Computed values

At the LDA level, wurtzite Al0.67Sc0.33N with Ga on 16.7% of the cation sites (stress-free, one quasi-random Al24Sc16Ga8N48 cell, single domain) (remark: not checked against measurements) shows a piezoelectric tensor component e$_{33}$ of 2.59 C/m2, a piezoelectric tensor component e$_{31}$ of -0.77 C/m2, a piezoelectric tensor component e$_{15}$ of -0.27 C/m2 and a clamped-film piezoelectric coefficient e$_{31}$,f of -2.55 C/m2.